DFT results

[DFT-r2SCAN] AlN (space group P63mc), ordered alloy formed by replacing 1 out of every 8 Al atoms with Ge, wurtzite structure, neutral Al7GeN8 cell of symmetry P3m1, in shear on (10-10) along [-12-10], other stresses relaxed (remark: run without spin, though a magnetic state lies lower at the highest stress): d(Al–N) of the most stretched bond at shear strain γ = 0% = 1.879 Å, d(Al–N) of the most stretched bond at shear strain γ = 1.4% = 1.899 Å, d(Al–N) of the most stretched bond at shear strain γ = 2.4% = 1.907 Å, d(Al–N) of the most stretched bond at shear strain γ = 3.5% = 1.914 Å, d(Al–N) of the most stretched bond at shear strain γ = 7% = 1.932 Å, d(Al–N) of the most stretched bond at shear strain γ = 10.5% = 1.945 Å